Simulation summary

| Crystal | Space group | Method | Result |
|---|---|---|---|
| SiGe3 | P-6m2 | PBEsol | volume 22.2 Å³/atom |
| Ti2CaBaO6 | Pmm2 | PBEsol | lowest optical phonon at the zone centre (negative if imaginary) -61.78 cm⁻¹; mean electronic relative permittivity 5.985; long-wavelength refractive index (mean over directions) 2.446 |